DFT results

Q: What does DFT (PBE) give for gallium monoarsenide (#166)?
A: The arithmetic mean of the Voigt and Reuss shear moduli is 36.89 GPa, the modulus of elasticity (Hill average) is 90.78 GPa, the relative energy vs. the sphalerite-type polymorph is 133.2 meV/atom, the ν_VRH is 0.230, the empirically predicted hardness H_V is 5.571 GPa and the v_L (polycrystal) is 4.622 km/s.
When GaAs (F-43m) is measured, the Young's modulus is 116 GPa, the Poisson's ratio is 0.24 and the longitudinal speed of sound is 5.24 km/s. When GaAs (cubic, F-43m) is measured, the Knoop hardness is 750 kgf/mm² (298 K). When GaAs (phase not stated) is measured, the shear modulus is 46.6 GPa (isotropic average).